Calculated properties

* C7 Ge1 in P-43m: PET-OMat-S (machine-learned potential) enthalpy of mixing ΔH_mix with respect to pure Fd-3m germanium and Fd-3m carbon 690.0 meV atom⁻¹
* 3C-GeC: GFN1-xTB (tight binding) enthalpy of mixing ΔH_mix with respect to pure Fd-3m germanium and Fd-3m carbon 1050 meV atom⁻¹